We ran r²SCAN on PBEsol geometries on randomly placed Si atoms on W sites in W in Im-3m (3.0 per 100 lattice sites) and found that its density of states at the Fermi level is 0.38 states/(eV atom).
When AlH(Me-amd) on Al/Rh-terminated RhAl(110) (Me-amd: N,N'-dimethylacetamidinate) is calculated with rev-vdW-DF2, the net charge of the adsorbed species by Bader analysis is 0.94 e, the ΔΦ upon adsorption (1 adsorbate per 1.01 nm²) is -1.57 eV and the ω_max of the adsorbate (harmonic) is 3053 cm-1.
When P in place of one Mo atom 1.5 Å below the Si-terminated Mo3Si(110) surface (P relaxes off the site) is calculated with rev-vdW-DF2, the Δz of P from the topmost clean-surface atoms (positive outward) is -0.55 Å, the off-site displacement of P is 0.98 Å, the r(P–nearest Si) is 2.37 Å, the r(P–nearest Mo) is 2.46 Å, the QTAIM charge of P is -0.85 e and the greatest distance moved by a host atom is 0.20 Å.
We ran PBEsol + non-self-consistent spin-orbit coupling on rescaled r²SCAN geometries on a free-standing 0.69 nm thick (110) film of PtAl in P213 (12 atomic layers, both faces Al-terminated and cut 0.65 Å above the next Al/Pt layer, 300 K, current along [001]) (remark: not checked against measurements) and found that its Sharvin conductance per width GSh/W at a Fermi-level offset of -0.2 eV is 4.27 G₀/nm, its Sharvin conductance per width GSh/W at a Fermi-level offset of -0.1 eV is 4.11 G₀/nm, its Sharvin conductance per width GSh/W at a Fermi-level offset of +0.1 eV is 4.16 G₀/nm and its Sharvin conductance per width GSh/W at a Fermi-level offset of +0.2 eV is 3.58 G₀/nm.